Computed values

Within r²SCAN+rVV10, the (111) surface of NbMn2 (Fd-3m) is found to have a surface formation energy of 2.61 J/m^2.
Within r²SCAN+U, a (01-18) slab of HgNi4O5 (R-3m) is found to have a surface formation energy of 0.82 J/m^2.
The (10-12) surface of SrBeO2 (P3121) was studied in r²SCAN, where its surface formation energy equals 1.17 J/m^2.
Within r²SCAN, a (110) slab of cobalt mononitride (CoN) (F-43m) is found to have a surface formation energy of 1.50 J/m^2.
Within r²SCAN, a (14-50) slab of Ta6Ni7Sn7 (R3) (no spin) is found to have a surface formation energy of 1.88 J/m^2.
Within r²SCAN, the (100) surface of ReMn2AlC (P4/mmm) is found to have a surface formation energy of 1.89 J/m^2.
A (20-23) slab of Nb2Fe3Al (P63/mmc) was studied in r²SCAN, where its surface formation energy equals 2.70 J/m^2.
Within GGA-PBEsol, a (331) slab of La2CuIn (Fm-3m) is found to have a surface formation energy of 0.83 J/m^2.